AlV4Te8 [C2/m, monoclinic] | r²SCAN+rVV10 | energy of formation -0.5 eV/atom
Al2SnTe [I-42d] | HSE06 | calculated band gap 1.6 eV
1T-GeTe2 [P-3m1], (11-21) surface | r²SCAN+rVV10 (remark: perhaps lowered by a distortion) | surface energy 0.1 J/m2
YMoN2 [P6_3/mmc, hexagonal] | r2SCAN | volume 12 Å³/atom
In4SnS8 [R3m], temperature: 300, doping: 20 | a constant relaxation time in r²SCAN with spin-orbit coupling | Seebeck coefficient with 10²⁰ electrons per cm³ at 300 K from the bands alone -30 μV/K | Seebeck coefficient with 10²⁰ holes per cm³ at 300 K from the bands alone 345 μV/K
Hf3SiC2 [P6_3/mmc, hexagonal], neutral Si vacancy (V_Si), Si-rich limit | r2SCAN | defect formation energy 1.9 eV
Gd2NCl3 [P-1, triclinic] | r2SCAN (remark: the magnetic order is undecided) | largest atomic moment 6.84 μB | magnetisation 0.00 T | lead of parallel spins over the best other order -3 meV per magnetic atom
CuGeO3 [P21/c], (100) surface | r²SCAN+U+rVV10 | ionization energy 7.3 eV
LaIrGe [I4_1md, tetragonal] | r2SCAN | volume 23 Å³/atom
Fe3TiO6 [P1] | r²SCAN+U | bulk modulus 195 GPa
LaCu2Al3 [P6/mmm, hexagonal] | r2SCAN | mean energy of a set of vacancies 1.40 eV
Ti18C15N [C2/m, monoclinic] | r2SCAN | volume 11 Å³/atom